DFT results

formula, symmetry, system, method, remark, result, experiment
Hf₂CoIr₂NiAl₂, "P4̄m2, No. 115", -, PET-OMat-S (machine-learned potential), -, ΔE_f -0.80 eV per atom, -
delafossite AgInO2, R-3m, -2% biaxial strain in the (11-20) plane, hybrid DFT (HSE06), doubtful, hole effective mass (harmonic mean over directions) 0.806 mₑ, -
B2 NiHf, "Pm3̄m, No. 221", -, DFT-LDA, -, electronic DOS in a window of about ±0.2 eV centered on the Fermi energy 0.892 states/eV per atom; avg. Fermi velocity v_F 4.887 10⁵ m/s, -
Ta₂TiSi₂C₅, "P3m1, No. 156", "P3m1 ordering, 40% unlike pairs", DFT (r2SCAN), -, electronic DOS in a window of about ±0.4 eV centered on the Fermi energy 0.229 states/eV per atom; configurational energy relative to the ordered P3m1 structure containing 20% unlike pairs 37.03 meV per atom, -
MgZnMo2O8, P2, -, DFT (r2SCAN), -, cell volume per atom 10.9 A^3/atom, -
intermetallic CrMnCo₄Al₂, "P4/mmm, No. 123", -, DFT (r2SCAN), -, elastic tensor component C13 159.1 GPa; elastic tensor component C33 291.6 GPa; elastic tensor component C44 166.2 GPa; highest spin magnetic moment among all atomic sites 3.057 Bohr magnetons; orbital moment of the most magnetic element 0.013 Bohr magnetons; Poisson's ratio (Voigt–Reuss–Hill average) 0.267, -
intermetallic Nb₃V₃Fe₂, "C2/m, No. 12", -, DFT (r2SCAN), -, cell volume per atom 14.2 A^3/atom, -
Cd₂Hg₂SeTe₃, "Fmm2, No. 42", -, DFT (PBEsol), -, cell volume per atom 32.9 A^3/atom, -
potassium indium oxide (KInO₂), "R3̄m, No. 166", with the lattice vectors of AgInO₂, DFT (r2SCAN), -, theoretical bandgap 1.27 eV, -
PdCo₂AsTe, "P2₁/m, No. 11", -, DFT (r2SCAN), -, cell volume per atom 16.5 A^3/atom, -
cadmium aluminum oxide (Cd₃Al₂O₆), "R3m, No. 160", -, DFT (PBEsol), -, electronic DOS in a window of about ±0.4 eV centered on the Fermi energy 0.189 states/eV per atom; G_Hill 22.23 GPa; Hill Young's modulus E_H 63.33 GPa; elastic tensor component C11 157.9 GPa; elastic tensor component C12 120.4 GPa; elastic tensor component C13 110.5 GPa, -
Zn₆SSe₂Te₃, "Amm2, No. 38", -, r²SCAN+rVV10+SOC, doubtful: it includes the strain energy of another functional's geometry, energy difference ΔE with respect to the Pmm2 ordered configuration 0.547 meV per atom, -
In₂TiBr₂I₄, "C2/m, No. 12", -, hybrid DFT (HSE06), -, theoretical bandgap 1.60 eV, -
C₂HgN₂O₂, "Cmce, No. 64", -, r²SCAN+D3(BJ), -, ΔE_f 0.35 eV per atom, formation enthalpy = 64.5 kcal/mol (fulminate)
intermetallic YFeIn₅, "P4/mmm, No. 123", -, MACE-MPA-0 (machine-learned potential), -, "G_Hill 35.78 GPa; Hill Young's modulus E_H 91.25 GPa; Poisson's ratio (Voigt–Reuss–Hill average) 0.275; speed of sound (longitudinal, polycrystalline) 3.947 km s⁻¹; transverse sound velocity v_t of the polycrystalline aggregate 2.199 km s⁻¹; elastic Debye temperature θ_D 256.2 K", -
TiVCSi, "P3̄m1, No. 164", [0001] axis strained uniaxially by -1.6%, r²SCAN+rVV10, -, electronic DOS in a window of about ±0.2 eV centered on the Fermi energy 0.424 states/eV per atom; elastic strain energy 2.695 meV per atom; uniaxial normal stress (compression negative) -4.772 GPa, -